[r2SCAN] Nb7Ir6 (space group R-3m, rhombohedral), neutral V_Ir, periodic cell with 52 atoms: density of states within about 0.4 eV of the Fermi level = 0.813 states/eV per atom
[r2SCAN+SOC] Hf3Ge2 (space group P4/mbm, tetragonal), Sb_Hf (4-fold site), on 1 of 18 sublattice sites: density of states within about 0.4 eV of the Fermi level = 0.510 states/eV per atom
[PBEsol] Zr6TiVN2 (space group Cm, monoclinic): density of states within about 0.4 eV of the Fermi level = 0.973 states/eV per atom
[OFR2] Ti3Ge2 (space group P4/mbm, tetragonal): density of states within about 0.4 eV of the Fermi level = 0.803 states/eV per atom
[r2SCAN] α-titanium aluminum carbide 312, Ge_C, on 1 of 16 sublattice sites: density of states within about 0.4 eV of the Fermi level = 0.312 states/eV per atom
[LDA] Ag3Cu4 (space group I4mm, tetragonal), Zn_Cu (site 2 of 4), doped with 25% zinc: density of states within about 0.4 eV of the Fermi level = 0.298 states/eV per atom
[r2SCAN] Zr7TaC4N4 (space group Pm, monoclinic), Hf_Zr (site 3 of 7), on 1 of 21 sublattice sites: density of states within about 0.4 eV of the Fermi level = 0.290 states/eV per atom
[SCAN+rVV10] Pd13Al9 (space group P-3m1, trigonal), Pt_Pd (site 1 of 4), on 1 of 26 sublattice sites: density of states within about 0.4 eV of the Fermi level = 0.300 states/eV per atom
[PBEsol] Nb6PtAl (space group Pm-3), neutral Pt-on-Nb antisite, 32-atom cell: density of states within about 0.4 eV of the Fermi level = 1.041 states/eV per atom
[r2SCAN+SOC] YAuSi (space group P-6m2, hexagonal), neutral V_Si, periodic cell with 36 atoms: density of states within about 0.4 eV of the Fermi level = 0.490 states/eV per atom
[r2SCAN+rVV10] Ba3Fe2O5Te (space group P4/mmm), neutral Fe vacancy, 33-atom cell (remark: not the ground state): density of states within about 0.4 eV of the Fermi level = 0.221 states/eV per atom, spin polarisation near the Fermi level = -14.38 %, net spin moment of the cell = 23.39 μB, largest spin moment on one atom = 3.839 μB
[HSE06] Sc2HfRh9 (space group P4/mmm, tetragonal), Lu_Sc, on 1 of 8 sublattice sites: density of states within about 0.4 eV of the Fermi level = 0.591 states/eV per atom